DFT results

According to r²SCAN, the (211) rhodium metal surface (Fm-3m, cubic) (15.5 Å slab model cut between planes separated by 0.78 Å, atomic positions optimized in a (1×1) cell) (remark: r2SCAN probably overstates the clean faces' magnetism) has a work function φ of 4.83 eV. In the lab, Rh (fcc, Fm-3m) shows a work function of 4.75 eV (polycrystal).
At the RPBE on rescaled PBEsol geometries level, the (301) platinum surface (Fm-3m, cubic) (vicinal to (100), no surface reconstruction) (remark: not checked against measurements) shows a work function φ of 5.28 eV. When Pt (Fm-3m) is measured, the work function is 5.65 eV (thermionic).